IGZO (ZnInGaO4) (R3m)
functional: r2SCAN
D_calc: 6.40 g cm⁻³
E_hull (compound itself excluded from the hull): 22 meV per atom
cohesive energy of the solid: 4.46 eV atom⁻¹
observed: ZnInGaO4 (R-3m): density 6.1 g/cm³ (single crystal, epitaxial film, X-ray reflectivity)

CdZn8Fe3(PO4)8 (P-1)
functional: r²SCAN+U
D_calc: 4.06 g cm⁻³
E_hull (compound itself excluded from the hull): 4 meV per atom

ordered Rb1.5K0.5TeO3 (P-3m1)
functional: r2SCAN
D_calc: 4.00 g cm⁻³
E_hull (compound itself excluded from the hull): 2 meV per atom
cohesive energy of the solid: 3.67 eV atom⁻¹

copper (Cu) (Pm-3m), spin-paired calculation
functional: r²SCAN+rVV10
D_calc: 9.16 g cm⁻³
cohesive energy of the solid: 4.09 eV atom⁻¹
total DOS at the Fermi energy: 0.306 per eV per atom
observed: Cu (Fm-3m): density 8.93 g/cm³ (wire), cohesive energy 81.2 kcal/mol (at 0 K)